{"formula": "baddeleyite-type HfO2", "case": "In_Hf–Cu_i pair, in the q = 0 charge state", "xc": "r2SCAN meta-GGA", "remark": "such values missed their lab check", "initial-state O 1s BE shift vs. pristine bulk (one atom, 1.8 Å from defect center) [eV]": 0.32, "initial-state EB(defective) − EB(pristine) for O 1s, averaged over 2 atoms 1.9 Å from the defect center [eV]": 0.01, "initial-state O 1s BE shift vs. pristine bulk (one atom, 2.4 Å from defect center) [eV]": -0.31, "initial-state O 1s BE shift vs. pristine bulk (one atom, 2.9 Å from defect center) [eV]": 0.57, "initial-state O 1s core-level shift (CLS, binding-energy scale) from the perfect lattice for one atom in the shell 3.0 Å from the defect center, ranked 3rd of the shell's 3 site classes by decreasing value [eV]": -0.13, "initial-state O 1s core-level binding energy shift relative to the pristine crystal for an atom 3.0 Å from the defect center (2nd highest value among 3 inequivalent site types at that distance) [eV]": 0.05}
{"formula": "m-ZrO2", "case": "La_Zr–H_i pair, in the q = 0 charge state", "xc": "r2SCAN meta-GGA", "remark": "such values missed their lab check", "initial-state O 1s BE shift vs. pristine bulk (one atom, 4.7 Å from defect center) [eV]": 0.28}
{"formula": "monoclinic Ga2O3", "case": "Ni_Ga, defect charge +1, Ga site with CN = 6, host d(Ga–O) = 1.94–2.07 Å", "xc": "r2SCAN meta-GGA", "remark": "such values missed their lab check", "initial-state O 1s ΔBE referenced to the defect-free host (1 atom, distance to defect center 1.9 Å, algebraic minimum over 2 nonequivalent sites at that distance) [eV]": 0.90, "O 1s BE(defective) − BE(pristine), initial state only, 5-atom mean for the higher-valued of 2 kinds of site at 1.9 Å from the defect centre [eV]": 1.10}
{"formula": "sapphire (Al2O3)", "case": "Ga_Al–Y_Al pair, in the q = -2 charge state", "xc": "r2SCAN meta-GGA", "remark": "such values missed their lab check", "initial-state EB(defective) − EB(pristine) for O 1s, averaged over 3 atoms 2.0 Å from the defect center [eV]": -2.43, "initial-state EB(defective) − EB(pristine) for O 1s, averaged over 3 atoms 2.7 Å from the defect center [eV]": -1.09, "initial-state EB(defective) − EB(pristine) for O 1s, averaged over 3 atoms 3.1 Å from the defect center [eV]": -1.34}
{"formula": "ordered Hf0.5Zr0.5O2", "sg": "Pc, monoclinic", "case": "Sc_Hf–Ta_Hf pair, polar o-phase, (001) planes stacked Hf/Zr/Hf/Zr, q = 0", "xc": "r2SCAN meta-GGA", "remark": "such values missed their lab check", "initial-state O 1s BE shift vs. pristine bulk (one atom, 4.9 Å from defect center) [eV]": 0.01}
{"formula": "zircon-type HfSiO4", "case": "F_O–V_Hf pair, in the q = -1 charge state", "xc": "r2SCAN meta-GGA", "remark": "such values missed their lab check", "initial-state O 1s ΔBE referenced to the defect-free host (1 atom, distance to defect center 2.4 Å, algebraic minimum over 2 nonequivalent sites at that distance) [eV]": -1.12, "initial-state ΔEB(O 1s) w.r.t. perfect crystal (one atom at r = 2.4 Å from defect center, higher-valued of 2 site types at this r) [eV]": -1.03, "initial-state O 1s core-level shift (CLS, binding-energy scale) from the perfect lattice for one atom in the shell 2.5 Å from the defect center, ranked 3rd of the shell's 3 site classes by decreasing value [eV]": -1.75, "initial-state O 1s core-level binding energy shift relative to the pristine crystal for an atom 2.5 Å from the defect center (2nd highest value among 3 inequivalent site types at that distance) [eV]": -1.55, "O 1s binding energy shift from the defect-free crystal in the initial-state approximation, for one atom 2.5 Å from the defect centre (highest value of 3 site types at this distance) [eV]": 1.82, "initial-state Si 2p BE shift vs. pristine bulk (one atom, 2.6 Å from defect center) [eV]": 0.35}
{"formula": "zircon (ZrSiO4)", "case": "F_O–Y_Zr pair, in the q = 0 charge state", "xc": "r2SCAN meta-GGA", "remark": "such values missed their lab check", "initial-state O 1s BE shift vs. pristine bulk (one atom, 2.3 Å from defect center) [eV]": -0.16, "initial-state EB(defective) − EB(pristine) for O 1s, averaged over 2 atoms 2.4 Å from the defect center [eV]": -0.33, "initial-state EB(defective) − EB(pristine) for O 1s, averaged over 2 atoms 2.5 Å from the defect center [eV]": -0.45, "initial-state Si 2p BE shift vs. pristine bulk (one atom, 2.8 Å from defect center) [eV]": 0.84, "initial-state O 1s BE shift vs. pristine bulk (one atom, 3.2 Å from defect center) [eV]": -0.33, "initial-state O 1s ΔBE referenced to the defect-free host (1 atom, distance to defect center 3.3 Å, algebraic minimum over 2 nonequivalent sites at that distance) [eV]": -0.36}
{"formula": "α-quartz GeO2", "sg": "P3121, trigonal", "case": "P_Ge–V_Ge pair, in the q = -3 charge state", "xc": "r2SCAN meta-GGA", "remark": "such values missed their lab check", "initial-state O 1s ΔBE referenced to the defect-free host (1 atom, distance to defect center 4.4 Å, algebraic minimum over 2 nonequivalent sites at that distance) [eV]": -1.80, "initial-state ΔEB(O 1s) w.r.t. perfect crystal (one atom at r = 4.4 Å from defect center, higher-valued of 2 site types at this r) [eV]": -0.88, "initial-state O 1s BE shift vs. pristine bulk (one atom, 4.5 Å from defect center) [eV]": -2.29, "initial-state O 1s BE shift vs. pristine bulk (one atom, 5.9 Å from defect center) [eV]": -2.11, "initial-state O 1s BE shift vs. pristine bulk (one atom, 6.1 Å from defect center) [eV]": -2.27}
{"formula": "cubic Y2O3", "case": "Hf_Y–Si_Y pair, defect charge 0, Y site with CN = 6, host d(Y–O) = 2.25–2.33 Å", "xc": "r2SCAN meta-GGA", "remark": "such values missed their lab check", "initial-state O 1s BE shift vs. pristine bulk (one atom, 2.0 Å from defect center) [eV]": -0.16, "initial-state O 1s ΔBE referenced to the defect-free host (1 atom, distance to defect center 2.1 Å, algebraic minimum over 2 nonequivalent sites at that distance) [eV]": 0.70, "initial-state ΔEB(O 1s) w.r.t. perfect crystal (one atom at r = 2.1 Å from defect center, higher-valued of 2 site types at this r) [eV]": 0.78, "initial-state O 1s BE shift vs. pristine bulk (one atom, 2.2 Å from defect center) [eV]": -0.38, "initial-state O 1s BE shift vs. pristine bulk (one atom, 2.6 Å from defect center) [eV]": 0.75, "initial-state O 1s BE shift vs. pristine bulk (one atom, 3.0 Å from defect center) [eV]": -0.63}
{"formula": "alpha-SnO", "case": "N_O–V_O pair, in the q = -1 charge state", "xc": "r2SCAN meta-GGA", "remark": "such values missed their lab check", "initial-state EB(defective) − EB(pristine) for O 1s, averaged over 2 atoms 4.9 Å from the defect center [eV]": -0.25}
{"formula": "hexagonal La2O3", "sg": "P-3m1", "case": "F on O's site next to Sr on La's site, charge 0, on the O site with 6 La at 2.73 Å", "xc": "r2SCAN meta-GGA", "remark": "such values missed their lab check", "initial-state EB(defective) − EB(pristine) for O 1s, averaged over 2 atoms 2.4 Å from the defect center [eV]": -0.17, "initial-state EB(defective) − EB(pristine) for O 1s, averaged over 2 atoms 3.2 Å from the defect center [eV]": -0.08, "initial-state O 1s BE shift vs. pristine bulk (one atom, 3.5 Å from defect center) [eV]": -0.17, "initial-state O 1s BE shift vs. pristine bulk (one atom, 3.6 Å from defect center) [eV]": 0.05, "initial-state O 1s BE shift vs. pristine bulk (one atom, 3.8 Å from defect center) [eV]": -0.17, "initial-state EB(defective) − EB(pristine) for O 1s, averaged over 2 atoms 4.1 Å from the defect center [eV]": 0.04}
{"formula": "C-type Sc2O3", "case": "F_O–V_O pair, in the q = +1 charge state", "xc": "r2SCAN meta-GGA", "remark": "such values missed their lab check", "initial-state O 1s BE shift vs. pristine bulk (one atom, 2.0 Å from defect center) [eV]": 0.42, "initial-state O 1s BE shift vs. pristine bulk (one atom, 3.1 Å from defect center) [eV]": 0.32, "initial-state O 1s ΔBE referenced to the defect-free host (1 atom, distance to defect center 3.2 Å, algebraic minimum over 2 nonequivalent sites at that distance) [eV]": 0.22, "O 1s BE(defective) − BE(pristine), initial state only, 2-atom mean for the higher-valued of 2 kinds of site at 3.2 Å from the defect centre [eV]": 0.33, "initial-state O 1s BE shift vs. pristine bulk (one atom, 3.3 Å from defect center) [eV]": 0.32, "initial-state O 1s BE shift vs. pristine bulk (one atom, 3.9 Å from defect center) [eV]": 0.29}
{"formula": "bixbyite In2O3", "case": "Al_In–Mo_In pair, charge state +3, on the In site with 6 O neighbors at 2.18 Å and the In site with 6 O neighbors at 2.13–2.23 Å", "xc": "r2SCAN meta-GGA", "remark": "such values missed their lab check", "initial-state O 1s BE shift vs. pristine bulk (one atom, 2.9 Å from defect center) [eV]": 0.79, "initial-state O 1s BE shift vs. pristine bulk (one atom, 3.0 Å from defect center) [eV]": 1.27, "initial-state O 1s BE shift vs. pristine bulk (one atom, 3.6 Å from defect center) [eV]": 2.14, "initial-state O 1s BE shift vs. pristine bulk (one atom, 3.7 Å from defect center) [eV]": 0.69, "initial-state O 1s BE shift vs. pristine bulk (one atom, 3.9 Å from defect center) [eV]": 1.22}